Simulation summary

| formula | symmetry | theory | average volume per atom [A^3/atom] |
|---|---|---|---|
| Ga3Al2Sb2As3 | R3m | DFT (LDA) | 24.6 |